MnSnI$_{4}$ [C2/m] by HSE → highest Mn on-site moment magnitude within atom-centered spheres 4.64 μ_B
SrSnTeO$_{6}$ [P-31c] by r²SCAN → conduction-band effective mass 0.45 m_0